With a collision-limit estimate on PBE0-D3(BJ), we obtain for the gas-phase reaction CrF3 → CrF2 + F (remark: not checked against measurements) a log10 of an upper bound on the high-pressure rate constant in s⁻¹ (200 °C) of -31.7, a log10 of an upper bound on the high-pressure rate constant in s⁻¹ (300 °C) of -23.2 and a log10 of an upper bound on the high-pressure rate constant in s⁻¹ (400 °C) of -17.2.